DFT results

RuIr2 in P63/mmc was studied in r²SCAN, where its average volume per atom equals 14 Å³/atom.

ThGeTe in P4/nmm, tetragonal was studied in r²SCAN, where its calculated bandgap energy equals 0.0 eV.